monoclinic AuBi$_{4}$Pd(001) surface in P2$_{1}$/c, d$_{slab}$ = 10.2 Å; vdW-DF2; N(E) within ~0.2 eV of E$_{F}$: 0.476 states/eV per atom
orthorhombic Ir$_{2}$MgRhY$_{3}$Zn$_{2}$(010) surface in Amm2, d$_{slab}$ = 12.3 Å; DFT-r2SCAN; N(E) within ~0.2 eV of E$_{F}$: 0.337 states/eV per atom
V3CrMn in Cmcm, (001) surface, 4.0 Å film; r²SCAN+rVV10; N(E) within ~0.2 eV of E$_{F}$: 1.366 states/eV per atom
FeHf$_{2}$Mn$_{3}$, (10$\bar{1}$0) thin film, ~12 Å thick, indexed on the ordered crystal's axes; DFT-PBEsol; N(E) within ~0.2 eV of E$_{F}$: 1.156 states/eV per atom; spin polarisation near the Fermi level: 8.30 %; largest on-site spin moment: 3.050 Bohr magnetons
hexagonal AsGe$_{2}$Pd$_{6}$(10$\bar{1}$0) surface in P$\bar{6}$2m, d$_{slab}$ = 17.8 Å; DFT-r2SCAN; N(E) within ~0.2 eV of E$_{F}$: 0.237 states/eV per atom
tetragonal HfMnRhTi(110) surface in P4mm, d$_{slab}$ = 4.4 Å; DFT-PBEsol; N(E) within ~0.2 eV of E$_{F}$: 1.115 states/eV per atom; spin polarisation near the Fermi level: -31.11 %; largest on-site spin moment: 1.788 Bohr magnetons
AuGaZr, (110) thin film, thickness ≈ 13 Å, Al substituted for the outermost Ga; DFT (LDA); N(E) within ~0.2 eV of E$_{F}$: 0.406 states/eV per atom
tetragonal LaMgPd$_{2}$Zn(100) surface in I$\bar{4}$m2, d$_{slab}$ = 6.0 Å; DFT-r2SCAN; N(E) within ~0.2 eV of E$_{F}$: 0.368 states/eV per atom